PBE+D3(BJ) predicts that monoclinic SnPt2Se6 in C2/m has a heat of formation of -0.4 eV atom⁻¹.
SevenNet-0 (machine-learned potential) gives rhombohedral ordered In0.6Al0.4P0.2As0.8 (11-20) in R3m (slab thickness = 6.3 Å) a surface energy per unit area of 0.5 J/m².